Computed values

Crystal; Case; Theory; Remark; IR intensity gain per cell, expressed as a single line of equal peak height [km/mol]
α-cristobalite SiO2(101) slab bearing 4.9 single silanols (≡Si-OH) per square nanometer of surface; gain peak (mostly the antisymmetric Si-O stretch of O bonded to two Si) in the infrared difference spectrum (after less before, reacting groups only, field normal to the surface, 20 cm-1 line width) of the step O-SiH3* + H2O → O-SiH2(OH)* + H2 (earlier: SiH3(NiPr2) binds at O-H and loses NiPr2 as HNiPr2), computational cell 1.6 nm² in area; r2SCAN+rVV10; "not checked against measurements; the product may have lower forms"; 230